Computed values

PBE0 run on rock salt barium monoselenide (Fm3̄m), uniaxial strain ∥ [111]: +3.6% finished: computed band gap Eg = 3.47 eV [experiment: unstrained BaSe (NaCl type, Fm-3m): band gap 3.42 eV (single crystal, 2 K, indirect, X conduction band to Gamma valence band)]
GGA-PBE run on Sr2ZrSnO6 (I4/m) finished: formation energy from the elements = -2.77 eV/atom